Calculated properties

Mo3Al in Pm-3n, Be_Mo defect
functional: optB86b-vdW on r2SCAN geometries
remark: not checked against measurements
solution energy (against bulk Be and bulk Mo): 1.67 eV

thermal ALD of nickel films on the Ni(111) substrate by sequential exposures to [Ni(acac)2] and H2O, doses: 10 Pa for 2 s then 100 Pa for 10 s, with 5 s purges, acac: acetylacetonate
functional: a mean-field microkinetic model on optB88-vdW//rev-vdW-DF2 (worse than guessing on published processes)
remark: this model missed its lab check; the model has no sink for the precursor's carbon, so any that stays limits growth; self-limited growth, with solid C favoured
net Ni growth per cycle (200 °C): 0.20 atoms/nm²

bare GaN(10-10), surface Ga atom (bonded to 3 N, and to O of the adsorbate; 0.1 Å above the adsorbate-free surface's top heavy atom) beside reacted RuO4 (split into O3Ru (on Ga and N) and O (on Ga)), coverage 1.01 per nm²
functional: r2SCAN ΔSCF on r2SCAN+rVV10 geometries
remark: its lab check passed, but had no case like this; its calibration, in a metal, may not carry over; other products may be lower; less sure, as electrons probably drifted into a level that the hole pulls down
core-level Ga 2p3/2 binding energy (from the vacuum level of the adsorbate-free surface, calibrated to one measured line): 1122.36 eV

bare Mo(110) surface, surface Mo atom (bonded to 10 Mo, and to 2 Cl and W of the adsorbate; 0.2 Å above the adsorbate-free surface's top heavy atom) beside reacted WCl6 (split into Cl2W (on Mo) and 4 × Cl (on Mo)), adsorbed at a surface density of 0.89 × 10¹⁴ per cm²
functional: RPBE ΔSCF on r2SCAN+rVV10 geometries
remark: its lab check passed, but had no case like this; other products may be lower
core-level Mo 3d5/2 binding energy (from the Fermi level, calibrated to one measured line): 227.85 eV
core-level Mo 3d5/2 binding-energy shift (relative to the substrate's own line): -0.04 eV

beta-Ga2O3 in C2/m, Si_Ga–Zn_Ga complex, charge +1, spin 1/2, on the Ga site with 4 O at a mean 1.84 Å and the Ga site with 4 O at a mean 1.84 Å, about C1 symmetry, nucleus: O with 3 Ga at 1.87 to 2.01 Å, 2.4 Å from the atom with the most spin
functional: DD-PBE0 on HSE06 geometries
isotropic ¹⁷O hyperfine coupling a: -51.4 MHz
axial ¹⁷O hyperfine coupling b (A∥ = a + 2b): -36.3 MHz
quadrupole coupling eQVzz/h of ¹⁷O: 1.65 MHz
net spin on the atom (in its Voronoi cell): 0.213 electrons

the reaction Rh(MeCp)(chd)* → Rh(cyclo[CH2CHCHCHCHCH])(MeCp)* + H* on Rh(111) precovered with 7.6 O per nm², 1.57 nm² cell, chd: 1,3-cyclohexadiene
functional: optB88-vdW//rev-vdW-DF2
remark: the same calculation in rev-vdW-DF2 missed its lab check on clean surfaces' barriers; the layer has a lower arrangement that the search missed; the layer rearranges into a higher form than its reference, and a lower one may exist; the search may have missed a lower arrangement of the layer; any barrier to entering the layer is left out
energy of the transition state relative to the gas-phase reactant: -0.71 eV

rock-salt MgO, Sc_Mg defect, net spin moment: 0 μB for charge +1, 1 μB for charge 0
functional: DFT-HSE06
transition level above valence band (+1/0): 6.26 eV
transition level below conduction band (+1/0): 0.28 eV

hydroxylated α-cristobalite SiO2(101) with 4.9 single silanols per nm², reaction O-H* + SbI3 → O-SbI2* + HI (first ligand exchange), 1.63 nm² simulation cell
functional: HSE06-D3(BJ)//r2SCAN+rVV10
remark: not checked against measurements
adsorption energy before reaction (negative if bound): -1.03 eV
reaction energy (from the separated reactants to the separated products): 0.31 eV
reaction energy (from the separated reactants to the separated products, at the best site found): 0.14 eV
reaction energy (from the separated reactants to the adsorbed products, before desorption): -0.18 eV
desorption energy of the gaseous product: 0.49 eV

the aqueous oxidation of the Si-H bond of Si(SiH3)3-H (a cluster model of silicon) by HO2⁻, 1 further explicit water, etchant at 1 mol/L, multistep oxidation
functional: LC-ωPBE-D3(BJ)/SMD//B3LYP-D4
remark: this method missed its lab check; the change with temperature is unreliable; with so few waters the barrier may be far off
log10 of the Eyring rate per bond in s⁻¹ (80 °C, 1 mol/L of etchant): -5.1

SiH2Cl2* → SiHCl2* + H* on Si-terminated CoSi2(111) with 4.0 Cp nm⁻² preadsorbed, periodic surface cell of 1.49 square nanometres
functional: rev-vdW-DF2
remark: this method missed its lab check on clean surfaces' barriers; the layer has a lower arrangement that the search missed; the layer rearranges into a higher form than its reference, and a lower one may exist; the clean surface's cell may differ in width; the clean surface's value is doubtful
energy of the transition state less that on the clean surface, both relative to the gas: 0.76 eV

alpha-Al2O3 in R-3c, Hf_Al–V_O complex, charge -1, spin 1, about C1 symmetry, nucleus: O with 4 Al at 1.86 to 1.98 Å, 3.23 Å from the atom with the most spin
functional: DFT-HSE06
remark: the ground state is unsure
isotropic ¹⁷O hyperfine coupling a: -33.3 MHz
axial ¹⁷O hyperfine coupling b (A∥ = a + 2b): -2.74 MHz
quadrupole coupling eQVzz/h of ¹⁷O: 2.45 MHz
field-gradient asymmetry η: 0.40
net spin on the atom (in its Voronoi cell): 0.063 electrons
net s spin on the atom (in its PAW sphere): 0.007 electrons

zinc-blende GaAs in F-43m, interstitial C, net spin 2 μB at charge 0 and 1 μB at charge -1
functional: DFT-r2SCAN
remark: the spin is unsure
mass-weighted displacement ΔQ between the charge states (0/-1): 6.36 amu^½ Å
largest displacement of an atom between the charge states (0/-1): 0.64 Å

hexagonal BN, B_N defect, charge +1, S = 1/2, close to C1 site symmetry, experimental lattice parameters
functional: DFT-HSE06
remark: the state is in doubt
net spin on all the B atoms: 0.79 electrons
net spin on all the N atoms: 0.21 electrons

a single Na adatom on monolayer 1T-HfS2
functional: transition-state theory on r2SCAN+rVV10
remark: this method missed its lab check on barriers; may depend on the cell and k-mesh; only a scale, as the barrier is under 3 kT
rate per path of hopping in the easiest direction (400 °C): 2.6e+11 s⁻¹

γ-polytype InSe (R3m) where Zn occupies 2% of the In sites, dopant density 3.4 × 10²⁰ cm⁻³, bulk layered crystal, periodic array of neutral dopants, site beside 3 Se and 1 In (in its layer's lower half, along z), at the undoped r2SCAN+rVV10 lattice, site symmetry 3m
functional: r2SCAN on r2SCAN+rVV10 geometries
remark: the same calculation in HSE06 missed its lab check; another form is close in energy, and other methods may prefer it
change from spin-orbit coupling in the optical effective mass (undoped host with as many holes in rigid bands): 1 %

surface-hydroxylated anatase TiO2(001) (4.7 OH_t/nm²), surface Ti atom (bonded to 5 O, and to O of the adsorbate; 1.5 Å below the adsorbate-free surface's top heavy atom) beside adsorbed atomic O, adsorbed at a surface density of 0.78 × 10¹⁴ per cm²
functional: r2SCAN ΔSCF on r2SCAN+rVV10 geometries
remark: the real surface's full reconstruction is left out; a bond of the surface opens; less sure for a transition metal in a compound
core-level Ti 2p3/2 binding-energy shift (relative to the substrate's own line): -0.35 eV
initial-state part of the Ti 2p3/2 shift (relative to the substrate's own line): -0.63 eV
final-state (screening) part of the Ti 2p3/2 shift (relative to the substrate's own line): 0.28 eV

interstitial Ca in a-Si:H with 10 at.% H, midgap Fermi level
functional: HSE06 on r2SCAN geometries
remark: not checked against measurements; a learned potential made the glass; no lower charge was tried
most stable charge state: 0.00 e

polar orthorhombic HfO2 in Pca2_1, Y_Hf–V_O complex, charge 0, spin 1/2, on the O site with 3 Hf at a mean 2.10 Å, about C1 symmetry, nucleus: Hf with 7 O at 2.04 to 2.26 Å, 3.51 Å from the atom with the most spin
functional: DFT-HSE06
remark: the electron may be partly the host's own
net spin on the atom (in its Voronoi cell): 0.005 electrons
net s spin on the atom (in its PAW sphere): 0.001 electrons
net d spin on the atom (in its PAW sphere): 0.004 electrons

restructured pre-fluorinated w-ZnO(10-10) carrying F, after O-to-F exchange of 3.0 O nm⁻² at 2 F per O removed, reaction O(surface) + 2 HF(g) → 2 F(surface) + H2O(g), in-plane supercell area: 1.34 nm2
functional: HSE06//r2SCAN+rVV10
remark: not checked against measurements; a rebuilt layer, which a real surface needn't reach
mean reaction energy (from zero up to this coverage): -0.74 eV
mean reaction energy (from 2.2 per nm² up to this coverage): -1.37 eV

neutral Si–N hydrolysis of SiF3-NHSiH3 (Si3N4 cluster model) in water, 1 M etchant, no further explicit water, associative path
functional: r2SCAN-D4/SMD//B3LYP-D4
remark: this method missed its lab check; ωB97M-V's Si-N barriers are far below those from measured etch rates
Gibbs energy barrier at 25 °C (largest rise from the reactants or any minimum reached first): 93.0 kJ/mol
log10 of the Eyring rate per bond in s⁻¹ (25 °C, in pure water): -3.5

amorphous Si3N4 with 4.3 × 10¹⁴ F/cm² and 4.3 × 10¹⁴ NH/cm², etch step (*N)2(*NH)SiF + H2O(g) → (*N)2SiF(OH)···*NH2 (H2O adding across the Si-N back bond (to *NH)), the Si of the starting SiFN₃ unit, with bonds of 1.59 Å to F and 1.69, 1.80, 1.84 Å to N, 1.16 nm² cell
functional: r2SCAN+rVV10
remark: not checked against measurements; one patch of a glass that a learned potential made; one site of one small amorphous model; the surface is metastable, as it has a lower form
adsorption energy before reaction (negative if bound): -0.64 eV

pristine (001) facet of monoclinic-phase ZrO2, ordered monolayer of the carboxylic acid C9H18O2 (R-COOH → RCOO* + H*, R = octyl, H* on a surface anion), 2.48 molecules per square nanometre, with 2 in the computational cell
functional: BEEF-vdW on rev-vdW-DF2 geometries
remark: not checked against measurements; the surface may rebuild to a lower form; includes a rearrangement of the surface
reaction energy per molecule (from the uncoated surface and the gas, negative if favourable): -2.33 eV

a shorted capacitor of polar (Pca21) Hf0.5Zr0.5O2 (111) between Ru(0001) electrodes, 6 cation planes thick, ordered alloy, hcp Ru strained to fit the film, abrupt single-domain model, polarization counted from cubic fluorite, with Hf in place of all the outermost cations at its top interface
functional: RPBE on r2SCAN+rVV10 geometries
remark: not checked against measurements; such voltages were far off in lab checks, mostly with the wrong sign
built-in voltage (top electron barrier minus bottom, at zero displacement field): -0.09 V

Ga-Zn-O in the amorphous phase (Ga:Zn at. ratio 1:2), O atom (neighbours Ga at 1.82 Å (which has 4 O), Zn at 1.94 Å (4 O), Zn at 1.96 Å (4 O)), defect-free, melt-quenched sample 4, broadened by 1 eV, energy scale aligned to the experimental peak of ZnO
functional: r2SCAN with a full core hole
remark: not checked against measurements; a learned potential made the glass
peak cross-section of the O K-edge absorption (1st of 3 peaks): 0.97 Mb
peak cross-section of the O K-edge absorption (2nd of 3 peaks): 0.88 Mb
peak cross-section of the O K-edge absorption (3rd of 3 peaks): 0.50 Mb